(100)-oriented Ta₅Co surface (C2/m, #12), 14.4 Å film by N12 (remark: doubtful: it includes the strain energy of another functional's geometry) -> γ_surf 3.23 J/m²
Ti4Mo (P21/m), (010) surface, 6.5 Å film by HSE06 -> calculated Eg 0.00 eV
Ag₆NiF₈ (R3̄, #148), neutral interstitial helium atom (Heᵢ), 30-atom cell by HSE06 -> cell spin magnetic moment 4 Bohr magnetons, largest atomic spin magnetic moment 1.777 Bohr magnetons
YInI₆ (C2, #5) by rVV10 -> GH 7.15 GPa, E_VRH 18.37 GPa, ν_VRH 0.285